First-principles data

Task: estimate the B3LYP-D4/C-PCM with no outer waters result for [Pb(C<sub>6</sub>H<sub>5</sub>O<sub>2</sub>)(H<sub>2</sub>O)<sub>2</sub>]+ in water (distorted seesaw, singlet, ligand bound by 1 phenolic O and 1 phenolic OH, protonated at coordinated phenolic O; ligand, in any protonation state: catecholate).
Answer: bond length from Pb to the phenolic O of the ligand 2.267 Å, bond length from Pb to the ligand's phenolic OH 2.602 Å, d<sub>min</sub>(Pb–OH2) 2.525 Å and maximum Pb–O distance to coordinated water 2.572 Å